compound; space group; system; functional; remark; result; measured
BiVSiO6; Pc; -; r2SCAN+rVV10; -; "density ρ 5.27 g/cm^3; E_compound − E_competing phases 38 meV atom⁻¹; E_coh 5.69 eV atom⁻¹"; -
CeVO4; C2/m, #12; -; r²SCAN; the magnetic order is undecided; total magnetic moment per atom 0.17 μB per atom; -
SrLa2CuO5; Pnnm, #58; -; r²SCAN; -; "largest atomic magnetic moment 0.46 μ_B; Js 0.00 T; ferromagnetic stabilization energy relative to the lowest competing magnetic order -74 meV per magnetic atom"; -
CuWO4; P2/c; -; r2SCAN+U; -; enthalpy of formation -1.73 eV atom⁻¹; CuWO4 (P-1): formation enthalpy = -1105 kJ/mol (298 K)
AlMo2(BO3)3; P321, #150; -; r2SCAN+U; -; total magnetic moment per atom 0.00 μB per atom; -
BaMoO3; P4/mmm, #123; -; r2SCAN+U; -; bulk elastic modulus 173 GPa; -
Co12Ni; R-3, #148; double counting: fixed, bands: pbesol, kelvin: 600; PBEsol+DMFT at 600 K with a fixed double counting; -; share of the density of states projected onto magnetic ions at the poorer gap edge in dynamical mean-field theory (0 if there is no gap or a wide band sets it) 0.00 %; -
Ba2Al2Se5; Pbca, #61; -; r2SCAN+rVV10; -; enthalpy of formation -1.72 eV atom⁻¹; -
TiVNO7; Pna2_1, #33; -; r2SCAN+rVV10; -; volume per atom 12.3 A^3/atom; -
YRuVO6; P-1, #2; -; r²SCAN; -; "density ρ 4.93 g/cm^3; E_compound − E_competing phases 129 meV atom⁻¹; E_coh 6.04 eV atom⁻¹"; -
Mn2Co2C; P4/mmm, #123; -; r²SCAN; -; "rigidity modulus 99 GPa; Young's modulus of elasticity 243 GPa"; -
Y2CoRu2; Cmce, #64; -; r²SCAN; -; enthalpy of formation -0.23 eV atom⁻¹; -
Fe9O10; P-1, #2; -; r2SCAN+U; -; enthalpy of formation -1.48 eV atom⁻¹; -
CaNi5N4; P4/mmm, #123; -; r²SCAN; -; enthalpy of formation 0.06 eV atom⁻¹; -
Ga(CO3)F; Pnma, #62; -; PET-MAD, harmonic, on a structure that the potential relaxed and DFT didn't; -; "minimum optical mode frequency at Γ from a machine-learning force field (MLFF, imaginary modes negative) 50 cm⁻¹; ω_max(Γ) (MLIP, no LO-TO splitting) 1575 cm⁻¹; lowest phonon frequency at cell-doubling wavevectors from a machine-learning potential (negative if imaginary) 46 cm⁻¹; frequency of the most unstable phonon mode with a machine-learned interatomic potential (negative, or 0 if all modes are stable) 0 cm⁻¹; upper limit of the phonon spectrum predicted by an ML potential 1611 cm⁻¹; average vibrational frequency calculated with a machine-learned force field 536 cm⁻¹"; -
Zr2Ge3; C2/c; -; r²SCAN; -; "density ρ 7.14 g/cm^3; E_compound − E_competing phases 53 meV atom⁻¹; E_coh 5.28 eV atom⁻¹; electronic density of states at the Fermi level N(EF) 0.21 per eV per atom"; -
TaMnFe3Ge; P63mc; (10-10) surface; r2SCAN+rVV10; -; electron work function 4.65 eV; -
Ag2CuO(SeO3); Pc, #7; -; r2SCAN+rVV10; -; "density ρ 6.49 g/cm^3; E_compound − E_competing phases 48 meV atom⁻¹; E_coh 3.67 eV atom⁻¹"; -
FeAl3N4; P-42m, #111; -; r²SCAN; -; bulk elastic modulus 200 GPa; -
MoGa2Si; P4/mmm; -; r²SCAN; -; "density ρ 7.36 g/cm^3; E_compound − E_competing phases 219 meV atom⁻¹; E_coh 4.06 eV atom⁻¹; electronic density of states at the Fermi level N(EF) 0.30 per eV per atom"; -
CrHfNSe2; P321, #150; -; r2SCAN+rVV10; -; volume per atom 17.3 A^3/atom; -
La3Y2Si5; Cmcm, #63; -; r²SCAN; -; volume per atom 24.4 A^3/atom; -
Cs2NiFeO4; P2_1/c, #14; -; r2SCAN+U; -; enthalpy of formation -1.47 eV atom⁻¹; -
CuSnOF7; C2/m; -; r2SCAN+rVV10; -; "largest atomic magnetic moment 1.12 μ_B; Js 0.00 T; abs(P(EF)) 0.00 %; ferromagnetic stabilization energy relative to the lowest competing magnetic order -16 meV per magnetic atom"; -
MgRu5; C2, #5; -; r²SCAN; -; volume per atom 14.9 A^3/atom; -
Lu2VO5; I-4; -; r2SCAN+U; -; total magnetic moment per atom 0.12 μB per atom; -
Cd3Cr9S16; P63mc; -; r²SCAN; -; total magnetic moment per atom 0.00 μB per atom; -
NiMnPtO5; P-1, #2; -; r2SCAN+U; -; density ρ 7.89 g/cm^3; -
(C4H4N2)(As4O6)2; C2/m; -; HSE06+D3; -; enthalpy of formation -0.75 eV atom⁻¹; -
K4CdSbP; R3m, #160; -; r²SCAN; -; "rigidity modulus 7 GPa; Young's modulus of elasticity 18 GPa"; -
VCu; P4/mmm, #123; -; r²SCAN; -; "largest atomic magnetic moment 1.37 μ_B; Js 0.00 T; abs(P(EF)) 0.00 %; ferromagnetic stabilization energy relative to the lowest competing magnetic order -46 meV per magnetic atom"; -
LuZrO3F; P21; -; r²SCAN; -; "rigidity modulus 86 GPa; Young's modulus of elasticity 223 GPa"; -